Formula, Space group, Functional, Result
MnLiS2, Pnnm, r2SCAN, splitting between the top valence band and the next same-spin band 0.00 eV
IrCe4Br5, C2/m, r2SCAN+U, E_form -1.81 eV per atom